Calculated properties

## Be1 Cd1 S2 [Pmc21]
r2SCAN results
average vibrational frequency of the cadmium atoms: 105 1/cm
average vibrational frequency of the beryllium atoms: 449 1/cm
average vibrational frequency of the sulfur atoms: 267 1/cm

## Ba1 Ca1 Se4 Sr2 [P2/m]
r2SCAN+rVV10 results
average vibrational frequency of the barium atoms: 100 1/cm
average vibrational frequency of the strontium atoms: 116 1/cm
average vibrational frequency of the calcium atoms: 147 1/cm
average vibrational frequency of the selenium atoms: 119 1/cm

## O8 Sr3 Ta2 [C2/c]
r2SCAN results
average vibrational frequency of the strontium atoms: 152 1/cm
average vibrational frequency of the tantalum atoms: 182 1/cm
average vibrational frequency of the oxygen atoms: 436 1/cm

## cubic quadruple perovskite SrMn7O12
r2SCAN+U results
mean vibrational frequency: 341 1/cm
Debye temperature from the mean phonon frequency: 654 K
width of the widest forbidden frequency range between phonon bands: 0 1/cm
E_ZPE: 63.4 meV atom⁻¹
c_V(298 K): 0.591 J/g·K

## scandium oxyorthosilicate [I41/amd]
r2SCAN results
average vibrational frequency of the scandium atoms: 277 1/cm
average vibrational frequency of the silicon atoms: 582 1/cm
average vibrational frequency of the oxygen atoms: 466 1/cm

## Ca2 Sb2 Sr1 [P-3m1]
r2SCAN+rVV10 results
average vibrational frequency of the strontium atoms: 93 1/cm
average vibrational frequency of the calcium atoms: 166 1/cm
average vibrational frequency of the antimony atoms: 96 1/cm

## Ba4In2Te2Se5 [P4/mbm]
r2SCAN+rVV10 results
average vibrational frequency of the barium atoms: 81 1/cm
average vibrational frequency of the indium atoms: 125 1/cm
average vibrational frequency of the tellurium atoms: 92 1/cm
average vibrational frequency of the selenium atoms: 121 1/cm

## TlCl [Cmcm]
r2SCAN+rVV10 results
average vibrational frequency of the thallium atoms: 44 1/cm
average vibrational frequency of the chlorine atoms: 113 1/cm

## In4 Mg1 Se8 Sn1 [R3m]
r2SCAN+rVV10 results
average vibrational frequency of the magnesium atoms: 224 1/cm
average vibrational frequency of the indium atoms: 105 1/cm
average vibrational frequency of the tin atoms: 100 1/cm
average vibrational frequency of the selenium atoms: 130 1/cm

## Mg1 Ni2 O3 [Immm]
r2SCAN+U results
average vibrational frequency of the magnesium atoms: 341 1/cm
average vibrational frequency of the nickel atoms: 233 1/cm
average vibrational frequency of the oxygen atoms: 433 1/cm

## Sb3 Se8 V1 [R-3m]
r2SCAN+rVV10 results
average vibrational frequency of the vanadium atoms: 215 1/cm
average vibrational frequency of the antimony atoms: 125 1/cm
average vibrational frequency of the selenium atoms: 134 1/cm

## Cu2 F6 Mg1 [Pnnm]
r2SCAN results
average vibrational frequency of the copper atoms: 209 1/cm
average vibrational frequency of the magnesium atoms: 339 1/cm
average vibrational frequency of the fluorine atoms: 300 1/cm